Relaxed structures from a DFT study of a recoiling As atom in InGaAs2; CuAu-ordered zinc blende structure, bonded to 2 Ga and 2 In, 144-atom cell at 0 K, 41° from pointing at a bonded neighbour, on a line that passes 1.6 Å from the Ga atom 1.9 Å ahead

They can include metastable forms, forms that only their symmetry keeps from distorting, and reference structures, such as a clean host or a free molecule. Many lattices were held, and may come from another functional. Learned potentials proposed many of the starting structures, and made any amorphous part.

A supercell after a recoil (72 As, 36 Ga and 36 In atoms), relaxed in r2SCAN:
144
Lattice="12.4592 0 11.8422 0 12.4592 11.8422 -12.4592 0 11.8422" pbc="T T T"
As 1.797 0.171 4.347
In -0.034 4.092 5.844
As 4.025 1.989 7.415
As -0.11 2.07 7.521
As -0.041 6.171 7.487
As -4.287 2.044 7.591
Ga 1.988 2.017 8.846
Ga 6.098 2.024 8.815
Ga -2.179 2.058 8.895
Ga -2.117 6.193 8.863
Ga 2.004 6.188 8.894
Ga -6.333 1.975 9.027
As 10.073 0.008 10.078
As -2.101 4.144 10.241
As 2.015 4.097 10.231
As 6.152 4.091 10.206
As -2.165 8.29 10.221
As 1.989 8.279 10.289
As -6.311 4.071 10.35
As -6.622 0.022 10.531
In -4.336 -0.001 11.81
In -4.161 4.132 11.827
In 4.094 4.08 11.823
In 8.233 4.112 11.813
In 4.135 8.224 11.793
In -0.045 4.133 11.853
In -0.104 8.284 11.87
In -7.996 3.631 12.386
In -9.005 0.342 12.55
As -0.674 10.496 13.236
As -0.042 2.043 13.437
As 4.063 2.005 13.428
As 8.16 2.047 13.429
As -4.114 2.062 13.416
As 4.102 6.162 13.43
As -4.237 6.203 13.456
As -0.059 6.209 13.478
As 1.397 11.361 14.112
Ga -6.354 2.329 14.428
Ga -10.475 2.009 14.505
Ga -2.095 2.043 14.814
Ga 2.01 1.965 14.807
Ga 6.11 2.033 14.816
Ga 10.214 2.058 14.8
Ga 2.045 6.001 14.799
Ga -2.169 6.205 14.817
Ga 6.177 6.176 14.809
Ga -6.333 6.262 14.833
Ga 2.79 9.609 14.821
Ga -2.448 10.364 14.906
As -6.358 0.13 15.934
As -10.433 4.073 16.024
As -6.316 4.167 16.132
As 2.016 3.996 16.203
As -2.129 4.128 16.172
As 6.15 4.107 16.185
As 10.283 4.119 16.177
As -6.315 8.318 16.207
As -2.18 8.276 16.218
As 6.211 8.259 16.172
As -2.275 12.453 16.201
As 2.112 7.931 16.342
In -4.323 0.028 17.647
In 4.086 12.357 17.607
In -8.413 4.112 17.702
In -4.244 4.151 17.708
In -0.072 4.111 17.792
In 4.095 4.052 17.809
In 8.218 4.097 17.803
In 8.265 8.227 17.78
In -8.387 8.283 17.806
In -4.263 8.315 17.838
In -0.085 8.257 17.805
In -4.317 12.443 17.834
In -0.237 12.428 17.83
In 4.225 8.151 17.887
As -4.297 2.076 19.281
As 4.06 10.339 19.306
As 8.171 10.377 19.264
As 4.066 2.016 19.444
As -0.066 2.055 19.41
As -8.39 6.171 19.353
As -4.215 6.191 19.354
As 0 6.162 19.422
As 8.237 6.17 19.402
As -0.102 10.336 19.381
As -8.408 10.351 19.425
As 4.126 6.091 19.457
As -4.312 10.388 19.453
Ga -2.226 2.1 20.632
Ga 10.24 10.353 20.65
Ga -6.296 6.176 20.698
Ga -2.132 6.197 20.717
Ga 1.998 10.329 20.712
Ga 6.136 10.344 20.686
Ga -2.195 10.359 20.748
Ga 2.001 2.071 20.841
Ga 6.178 6.128 20.817
Ga -10.474 10.374 20.789
Ga 2.078 6.078 20.871
Ga -6.389 10.468 20.882
As 6.081 12.418 22.047
As -2.138 4.126 22.069
As 2.016 8.247 22.087
As -6.266 8.262 22.06
As -2.145 8.269 22.087
As 6.153 8.27 22.072
As -2.205 12.437 22.097
As 1.958 12.409 22.067
As -10.501 12.439 22.18
As 2.245 4.021 22.351
In -0.333 0.119 23.441
In -0.027 4.129 23.65
In 4.09 8.178 23.682
In -4.212 8.268 23.698
In -0.065 8.271 23.685
In 8.219 8.259 23.682
In -0.119 12.431 23.678
In 4.026 12.381 23.671
In 8.128 12.431 23.678
As -0.238 2.042 25.222
As -7.944 10.355 25.185
As 4.093 6.089 25.277
As -4.22 6.18 25.277
As -0.068 6.195 25.276
As 4.031 10.291 25.262
As 8.06 10.346 25.275
As -4.058 10.372 25.256
As -0.031 10.353 25.273
Ga -2.139 6.195 26.644
Ga 2.023 6.207 26.638
Ga 2.004 10.33 26.655
Ga -6.032 10.367 26.682
Ga -2.057 10.353 26.659
Ga 6.042 10.368 26.67
As -2.121 8.268 28.019
As 2.019 8.269 28.018
As -2.145 12.432 28.023
As 1.981 12.384 28.036
As 6.09 12.434 28.042
In -0.047 8.277 29.621
In -0.089 12.44 29.649
In 4.031 12.425 29.667
As -0.082 10.354 31.232
